Crystal & Symmetry & Case & Method & Result & observed \\
\hline
CrCdInF6 & P312 & - & PBEsol & average volume per atom 16.8 Å³ per atom & - \\
Ga3NiHf2 & R-3m & - & PBEsol & bulk modulus B0 147 GPa & - \\
zinc-blende cadmium sulfide & F-43m & +1% uniaxial strain along [001] & HSE06 & calculated direct band gap 1.887 eV & unstrained CdS (cubic, F-43m): band gap = 2.5 eV (direct) \\
GaScN2 & R-3m & - & HSE06 & calculated direct band gap 4.285 eV & - \\
vanadium ditelluride (VTe2) & P-6m2 & - & LDA+SOC & net magnetic moment μ 0.28 μ_B/atom & - \\
PbSn2Ta9 & C2/m & - & HSE06 & average volume per atom 18.7 Å³ per atom & - \\
Al4RuMn3Mg4 & Immm & - & MACE-MPA-0 (machine-learned potential) & polycrystalline shear wave velocity 3.621 km/s; θD from the mean sound velocity 448.8 K & - \\
Al5P2Sb3 & I-4m2 & - & PBEsol & bulk modulus B0 64 GPa & - \\